Ta<sub>2</sub>NbCN<sub>2</sub> (space group Amm2) | DFT-LDA | volume per atom: 11 Å3/atom
ordered Cd<sub>0.5</sub>Zn<sub>0.5</sub>Te (space group P-4m2), neutral Zn monovacancy, supercell of 32 atoms | DFT (PBEsol) | average outward displacement of the defect's nearest neighbors: -0.190 Å | maximum host-atom displacement Δr<sub>max</sub>: 0.198 Å
hexagonal close-packed Ru(0001) slab, 8.6 Å thick | PET-MAD-S 1.6 (machine-learned potential) | surface formation energy: 2.7 J/m²
Ga3Al2Sb5 (space group I-4m2), (100) surface, 4.4 Å film | DFT (PBE) | E<sub>vac</sub> − E<sub>VBM</sub>: 5.0 eV
NiPt<sub>3</sub>As<sub>8</sub> (space group R-3) | DFT (PBEsol) | calculated VBM–CBM gap: 0.0 eV
LiBaGaP<sub>2</sub> (space group I-4m2) | MACE-MPA-0 (machine-learned potential) (remark: without LO-TO splitting) | highest optical phonon frequency at Γ: 341 1/cm
CuInSSe (space group P3m1), In-site Pb, site fraction 1/9 | DFT-LDA | density of states N(E) averaged over approximately E<sub>F</sub> ± 0.4 eV: 0.190 states/eV per atom
Na2SeO4 (space group Fddd), neutral Na interstitial, 28-atom cell, from the pure elements | SCAN (remark: doubtful: it includes the strain energy of another functional's geometry) | E<sub>f</sub>: -0.1 eV